Simulation summary

compound & space group & functional & volume [Å³ per atom] \\
\hline
SnSiGe$_2$ & R3m, rhombohedral & PET-OMAD-S (machine-learned potential) & 25 \\